{"formula": "amorphous HfO2 surface at a coverage of 6.7 OH per nm²", "case": "surface Hf atom (bonded to 6 O, and to F of the adsorbate; 3.2 Å below the adsorbate-free surface's top heavy atom; one of 2 alike) beside intact adsorbed HfF4, surface coverage 0.84 nm⁻²", "xc": "HSE06 ΔSCF on r2SCAN+rVV10 geometries", "remark": "its lab check passed, but had no case like this; one small patch, and a learned potential made the glass; its calibration, in a metal, may not carry over; less sure for a transition metal in a compound", "Hf 4f7/2 BE (vs. E_vac of the adsorbate-free surface, one-point calibration to experiment) [eV]": 21.00}